Simulation summary

At the r2SCAN+U level, FeOF (Pnma) shows a volume of 12.0 Å³ per atom.

According to r2SCAN+rVV10, CmSb3S6 (P21/m) has a volume of 24.8 Å³ per atom.